{"compound": "KMn4NCl6", "space_group": "Pm", "method": "r²SCAN+U", "calculated density [g/cm³]": 2.72, "formation energy with respect to competing phases [meV per atom]": 32}
{"compound": "potassium trichloride", "space_group": "P4/nmm", "method": "HSE06", "computed lowest direct bandgap [eV]": 3.64}
{"compound": "KAgPtO2", "space_group": "Cmcm", "method": "HSE06", "volume [Å³ per atom]": 16.7}
{"compound": "Cl3I3KTa", "space_group": "R3m", "method": "r2SCAN", "ε_elec from r2SCAN": 4.01}